Calculated properties

Crystal & Symmetry & Method & Remark & Calculated band gap [eV] & measured \\
\hline
CaVP$_{4}$O$_{12}$ & C2/c & DFT-HSE06 & - & 3.95 & - \\
InPa(BO$_{3}$)$_{2}$ & C2/c & DFT-HSE06 & - & 3.03 & - \\
BaZnOSe & Cmcm & DFT-HSE06 & - & 3.01 & - \\
pure-silica ZSM-23 (SiO$_{2}$) & Pmmn & DFT-HSE06 & - & 7.29 & SiO2 (amorphous, fused silica): band gap 9.0 eV (298 K) \\
zinc cobalt manganese fluoride (ZnCoMnF$_{6}$) & P$\bar{3}$1c & DFT-HSE06 & - & 4.42 & - \\
rubidium manganese selenide (RbMnSe$_{2}$) & I$\bar{4}$m2 & r²SCAN+rVV10 & - & 0.00 & - \\
thallium copper plutonium sulfide (Tl$_{2}$Cu$_{2}$PuS$_{4}$) & C2/m & DFT-HSE06 & - & 1.02 & - \\
trigonal RbAgRuF6 & #149 & DFT-HSE06 & - & 2.39 & - \\
Ag2PdGeSe4 & I-4 & r²SCAN+rVV10 & - & 0.00 & - \\
sodium iron hydride (Na$_{6}$FeH$_{8}$) & Fm$\bar{3}$m & DFT-HSE06 & - & 2.60 & - \\
Ag$_{2}$SiO$_{3}$ & P2$_{1}$2$_{1}$2$_{1}$ & DFT-HSE06 & - & 2.02 & - \\
manganese chromium selenide (Mn$_{2}$CrSe$_{4}$) & P1 & DFT-HSE06 & - & 0.24 & - \\
EuPdIn$_{4}$ intermetallic & Cmcm & DFT-r2SCAN & - & 0.00 & - \\
LaPd$_{2}$Au$_{3}$ intermetallic & P6/mmm & DFT-r2SCAN & - & 0.00 & - \\
LiAu2Br5 & P1 & DFT-HSE06 & - & 1.23 & - \\
Ba$_{4}$PBr$_{2}$Cl & P2/m & r²SCAN+rVV10 & - & 0.00 & - \\
lanthanum aluminum neptunium oxide (LaAlNpO$_{6}$) & P$\bar{3}$1c & r²SCAN+U & - & 2.53 & - \\
Ti$_{2}$CoNi$_{5}$ intermetallic & Pbam & DFT-r2SCAN & - & 0.00 & - \\
K$_{2}$SnI$_{2}$Br$_{2}$ & C2/m & DFT-HSE06 & - & 2.78 & - \\
RbNaSeO3 & P-3m1 & DFT-r2SCAN & - & 4.63 & - \\
SrAl$_{2}$SiS$_{6}$ & C2/c & r²SCAN+rVV10 & - & 3.28 & - \\
manganese titanium sulfide (MnTi$_{3}$S$_{8}$) & R$\bar{3}$m & DFT-HSE06 & - & 0.40 & - \\
NbRuPdPt intermetallic & Pmmm & DFT-r2SCAN & - & 0.00 & - \\
rubidium samarium silver selenide (RbSm$_{2}$Ag$_{3}$Se$_{5}$) & Cmcm & r²SCAN+rVV10 & 4f levels left out & 1.49 & - \\